formula	symmetry	functional	effective mass of conduction electrons within the a–b plane [m0]	me* along c [m0]
tetragonal Ca2AlNbO6	I4/m	r2SCAN meta-GGA	1.9	1.1